compound  space group  functional  remark  result
tetragonal CuNi₇C₂ (copper nickel carbide)  P4/mmm  PET-OMat-S (machine-learned potential)  -  formation energy 0.22 eV per atom
orthorhombic ordered Cd₀.₈Zn₀.₂Te  Imm2  PBE  without LO-TO splitting  highest zone-center phonon frequency 163 cm⁻¹
Cs2AgFeCl6  P4/mmm  SevenNet-0 (machine-learned potential)  -  elastic constant C44 8.95 GPa
tetragonal MgPbO₂ (magnesium lead oxide)  P4mm  rev-vdW-DF2  -  formation energy -1.85 eV per atom